1. hexagonal tantalum nitride (No. 187), C hopping between interstitial positions, at rest C takes a site of N and pushes that atom out: RPBE on rescaled r²SCAN geometries (remark: not checked against measurements; a lower path may have been missed) migration energy Em within the (001) plane excluding ZPE 2.48 eV, migration energy Em within the (001) plane including r2SCAN ZPE 2.44 eV
2. hexagonal palladium silicide (No. 189), H hopping between interstitial positions: r²SCAN (remark: not checked against measurements) migration energy Em within the (001) plane excluding ZPE 0.24 eV, (001) in-plane migration barrier with zero-point correction 0.16 eV
3. trigonal Ni2Al3 (No. 164), H hopping between interstitial positions: r²SCAN+rVV10 on rescaled r²SCAN geometries (remark: not checked against measurements) migration energy Em within the (001) plane excluding ZPE 0.64 eV, migration energy Em within the (001) plane including r2SCAN ZPE 0.62 eV
4. hexagonal Ti2AlC (No. 194), B hopping between interstitial positions: PBEsol on rescaled r²SCAN geometries (remark: not checked against measurements) migration energy Em within the (001) plane excluding ZPE 1.05 eV, migration energy Em within the (001) plane including r2SCAN ZPE 1.03 eV
5. orthorhombic nickel monosilicide (No. 62), P hopping between interstitial positions, at rest P takes a site of Ni and pushes that atom out: r²SCAN (remark: not checked against measurements; reaching this path from the most stable site may cost more) migration energy Em within the (001) plane excluding ZPE 1.84 eV, (001) in-plane migration barrier with zero-point correction 1.83 eV
6. orthorhombic titanium disilicide (No. 70), N hopping between interstitial positions, with a the shortest axis and c the longest: RPBE on rescaled r²SCAN geometries (remark: not checked against measurements) migration energy Em within the (001) plane excluding ZPE 0.85 eV, migration energy Em within the (001) plane including r2SCAN ZPE 0.81 eV
7. hexagonal zirconium diboride (No. 191), H hopping between interstitial positions: r²SCAN+rVV10 on rescaled r²SCAN geometries (remark: not checked against measurements) migration energy Em within the (001) plane excluding ZPE 0.50 eV, migration energy Em within the (001) plane including r2SCAN ZPE 0.46 eV
8. trigonal ditantalum nitride (No. 162), O hopping between interstitial positions: RPBE on rescaled r²SCAN geometries (remark: not checked against measurements) migration energy Em within the (001) plane excluding ZPE 1.13 eV, migration energy Em within the (001) plane including r2SCAN ZPE 1.11 eV